rev-vdW-DF2 predicts that Ru(EtCp)(dmpd) adsorbed on Ru(0001) precovered with 1.3 dmpd per nm² (1.59 nm² cell, dmpd: 2,4-dimethylpentadienyl) has a total net Bader charge summed over the adsorbate atoms of 0.00 e, a work function change upon adsorption, ΔΦ of -0.64 eV and a top harmonic vibrational frequency of the adsorbed species of 3144 cm⁻¹. r2SCAN+rVV10 gives Ta(NMe2)5 adsorbed on fluorinated α-Al2O3(0001), with 15.3 bridging F per nm² (coverage 0.73 per nm², intact) a q_ads (Bader, net) of 0.04 e and a vacuum level shift ΔE_vac due to adsorption of -0.15 eV. r2SCAN+rVV10 predicts that hydroxylated rutile SnO₂(110) with 4.7 terminal OH and 4.7 bridging OH per nm², with N₂H₄ adsorbed (coverage 0.78 per nm², intact) has a q_ads (Bader, net) of 0.06 e and a vacuum level shift ΔE_vac due to adsorption of -0.02 eV. r2SCAN+rVV10 predicts that PCl3 adsorbed on hydroxylated monoclinic ZrO2(-111), with 4.5 bridging OH per nm² (coverage 0.75 per nm², intact) (remark: at best metastable, as a reacted form is lower in r2SCAN+rVV10) has a q_ads (Bader, net) of -0.01 e and a vacuum level shift ΔE_vac due to adsorption of -0.05 eV. rev-vdW-DF2 gives adsorbed CHNH on W(110) a total net Bader charge summed over the adsorbate atoms of -1.11 e, a work function shift on adsorption at 1 adsorbate per 1.14 nm² of -0.55 eV and a top harmonic vibrational frequency of the adsorbed species of 3308 cm⁻¹. rev-vdW-DF2 predicts that RuCl(CO)₂ on Al-terminated RuAl(100) has a total net Bader charge summed over the adsorbate atoms of -2.39 e, a work function shift on adsorption at 1 adsorbate per 1.07 nm² of 1.66 eV and a top harmonic vibrational frequency of the adsorbed species of 1891 cm⁻¹. r2SCAN+rVV10 gives SiH2(NHtBu)2 adsorbed on Si(111), with one CH3 on each top Si atom (coverage 0.65 per nm², intact) a q_ads (Bader, net) of 0.00 e and a vacuum level shift ΔE_vac due to adsorption of -0.04 eV. rev-vdW-DF2 predicts that the CH₂CH₂CH₂CHCHCH ring adsorbed on the silicon-terminated (210) face of TiSi (axes ordered b < c < a) has a total net Bader charge summed over the adsorbate atoms of -0.61 e, a work function shift on adsorption at 1 adsorbate per 0.97 nm² of -0.76 eV and a top harmonic vibrational frequency of the adsorbed species of 3058 cm⁻¹. r2SCAN+rVV10 predicts that SOCl2 adsorbed on α-cristobalite SiO2(101) with 4.9 single silanols per nm² (coverage 0.61 per nm², intact) has a q_ads (Bader, net) of 0.01 e and a vacuum level shift ΔE_vac due to adsorption of -0.26 eV. rev-vdW-DF2 predicts that Co(CH₃CH(CH₃)NC(CH₃)NC(CH₃)CH₃) adsorbate on CoSi(100) with mixed Co/Si termination has a total net Bader charge summed over the adsorbate atoms of -0.87 e, a work function shift on adsorption at 1 adsorbate per 1.56 nm² of -1.00 eV and a top harmonic vibrational frequency of the adsorbed species of 3058 cm⁻¹. r2SCAN+rVV10 gives SiPh(OMe)3 adsorbed on amorphous Si3N4 with 4.3 NH2 and 4.3 NH per nm² (coverage 0.43 per nm², intact) (remark: one small patch, and a learned potential made the glass; the surface is metastable, as it has a lower form) a q_ads (Bader, net) of 0.00 e and a vacuum level shift ΔE_vac due to adsorption of -0.16 eV. rev-vdW-DF2 gives adsorbed CH₂CH on Co(0001) a total net Bader charge summed over the adsorbate atoms of -0.49 e, a work function shift on adsorption at 1 adsorbate per 0.85 nm² of -0.41 eV and a top harmonic vibrational frequency of the adsorbed species of 3052 cm⁻¹.